1. Si (Fd-3m, no. 227), Si-site Ge impurity at the 90-degree Shockley partial dislocation, Burgers vector 1/6⟨112⟩, line along ⟨110⟩, glide plane (111), core structure: glide set, with the single-period reconstruction, one defect per 15.4 Å of line: HSE06 on r²SCAN geometries (remark: the same calculation in r2SCAN missed its lab check) dislocation binding energy for a Fermi level 0.1 eV above the valence band maximum, positive if attractive 0.10 eV, dislocation binding energy for a Fermi level 0.98 eV above the valence band maximum, positive if attractive 0.10 eV
2. GaAs (F-43m), Cr on Ga's site at the As core of the Lomer edge dislocation, Burgers vector 1/2⟨110⟩, line along ⟨110⟩, glide plane (001), core structure: 5/7 ring, one defect per 16.0 Å of line: dielectric-dependent r²SCAN hybrid on r²SCAN geometries (remark: the same calculation in r2SCAN missed its lab check in Si; may be much too strong, as the cell's other dislocations add to the shear; includes the potential of a charged line, which depends on the cell; the crystal between the cell's cores is strongly sheared) defect–dislocation binding energy for q = -1, positive for attraction 1.27 eV
3. SiC (F-43m, no. 216), As_Si at the Si core of the Lomer edge dislocation, Burgers vector 1/2⟨110⟩, line along ⟨110⟩, glide plane (001), core structure: 5/7 ring, one defect per 12.3 Å of line: dielectric-dependent r²SCAN hybrid on r²SCAN geometries (remark: the same calculation in r2SCAN missed its lab check in Si; the crystal between the cell's cores is strongly sheared) defect–dislocation binding energy for q = +1, positive for attraction 0.79 eV